Relaxed structures from a DFT study of the reaction Al(CH3)2Cl* → Al(CH3)Cl* + CH3* on Al-terminated Al3Ta(110) precovered with 8.6 Cl per nm²

They can include metastable forms and reference structures, such as a clean host or a free molecule. Learned potentials proposed many of the starting structures, and made any amorphous part.

A slab (Al66Cl12Ta18), relaxed in rev-vdW-DF2 with the first 48 atoms held:
96
Lattice="10.8783 0 0 -2.7196 12.8247 0 0 0 25" pbc="T T F"
Al 1.36 2.138 6
Al 4.079 2.138 6
Al 6.799 2.138 6
Al 9.518 2.138 6
Al -1.36 6.412 6
Al 1.36 6.412 6
Al 4.079 6.412 6
Al 6.799 6.412 6
Al -1.36 10.687 6
Al 1.36 10.687 6
Al 4.079 10.687 6
Al 6.799 10.687 6
Al 0 0 7.36
Ta 2.72 0 7.36
Al 5.439 0 7.36
Ta 8.159 0 7.36
Ta 0 4.275 7.36
Al 2.72 4.275 7.36
Ta 5.439 4.275 7.36
Al 8.159 4.275 7.36
Al 0 8.55 7.36
Ta 2.72 8.55 7.36
Al 5.439 8.55 7.36
Ta 8.159 8.55 7.36
Al 1.36 2.138 8.72
Al 4.079 2.138 8.72
Al 6.799 2.138 8.72
Al 9.518 2.138 8.72
Al -1.36 6.412 8.72
Al 1.36 6.412 8.72
Al 4.079 6.412 8.72
Al 6.799 6.412 8.72
Al -1.36 10.687 8.72
Al 1.36 10.687 8.72
Al 4.079 10.687 8.72
Al 6.799 10.687 8.72
Ta 0 0 10.079
Al 2.72 0 10.079
Ta 5.439 0 10.079
Al 8.159 0 10.079
Al 0 4.275 10.079
Ta 2.72 4.275 10.079
Al 5.439 4.275 10.079
Ta 8.159 4.275 10.079
Ta 0 8.55 10.079
Al 2.72 8.55 10.079
Ta 5.439 8.55 10.079
Al 8.159 8.55 10.079
Al 6.806 2.147 11.418
Al 4.066 2.155 11.418
Al -1.366 6.438 11.391
Al 1.361 6.416 11.421
Al 4.078 6.393 11.4
Al 6.806 6.412 11.443
Al -1.353 10.669 11.418
Al 6.812 10.674 11.373
Al 1.352 2.2 11.583
Al 9.532 2.184 11.573
Al 1.36 10.63 11.599
Al 4.08 10.643 11.584
Ta 5.445 4.286 12.745
Ta -0.014 4.406 12.698
Ta 2.729 8.435 12.71
Ta 2.719 0.014 12.832
Ta 8.15 8.514 12.799
Al 8.157 12.805 12.85
Al 5.446 0.014 12.863
Ta 8.156 0.018 12.853
Al 2.702 4.331 12.944
Al 8.168 4.268 12.882
Al 5.419 8.468 12.867
Al 0.026 8.464 12.951
Al 6.529 10.655 13.933
Al 4.091 2.234 14.093
Al 6.793 2.236 14.108
Al 9.516 6.349 14.1
Al 4.073 6.421 14.122
Al -1.156 10.648 14.071
Al 6.774 6.316 14.297
Al 1.365 6.411 14.25
Al 1.601 1.209 14.915
Al 9.296 1.184 14.948
Cl -0.02 3.029 14.894
Cl 2.806 9.897 14.908
Al 1.191 11.737 14.939
Al 4.324 11.827 15.103
Cl 7.952 9.588 15.374
Cl 8.412 6.008 16.083
Cl 5.204 6.908 16.073
Cl 2.992 2.493 16.229
Cl 7.853 2.376 16.29
Cl -0.095 10.486 16.307
Cl 1.341 6.399 16.431
Cl 0.046 0.365 16.478
Cl 2.564 12.72 16.479
Cl 5.391 11.072 16.843
